Calculated properties

Compound & Symmetry & Case & Theory & Remark & Result \\
\hline
ordered Ga$_{0.5}$Al$_{0.5}$Sb & P$\bar{4}$m2 & W atom occupying an Al lattice site, chemically ordered alloy & DD-RSH-CAM & - & highest stable charge 1 e \\
Bi$_3$SbTe$_6$ & R$\bar{3}$m & H at an interstitial site, chemically ordered alloy & r2SCAN+rVV10 with HSE06 band edges & a lower state may be missing; this method missed its lab check & highest stable charge 1 e; lowest stable charge -1 e \\
zinc-blende ZnS & - & Cr at an interstitial site & DD-RSH-CAM & a lower state may be missing; a further charge may be stable; this method missed its lab check & highest stable charge 2 e; lowest stable charge 0.00 e \\
luzonite Ga3AlAs4 & P-43m & Si on Ga's site, an ordered alloy & DD-RSH-CAM & this method missed its lab check & highest stable charge 1 e; lowest stable charge 0.00 e \\
Ge4Se3S & P-1 & Sb on S's site, an ordered alloy & DD-RSH-CAM & a further charge may be stable; this method missed its lab check & highest stable charge 0.00 e; lowest stable charge -1 e \\
cubic scandium oxide & Ia$\bar{3}$ & Mg atom occupying a Sc lattice site, at the 24d position, 6 × O at ⟨d⟩ = 2.12 Å & DD-RSH-CAM & a further charge may be stable; this method missed its lab check & highest stable charge 1 e \\
ordered Mg$_{0.5}$Zn$_{0.5}$Se & P$\bar{4}$m2 & Hf atom occupying a Zn lattice site, chemically ordered alloy & r2SCAN+rVV10 with HSE06 band edges & - & highest stable charge 2 e; lowest stable charge 0.00 e \\
ordered InAs$_{0.25}$P$_{0.75}$ & P$\bar{4}$3m & Ar at an interstitial site, chemically ordered alloy & DD-RSH-CAM & the carriers may be the host's own; a lower state may be missing; this method missed its lab check & highest stable charge 2 e; lowest stable charge 0.00 e \\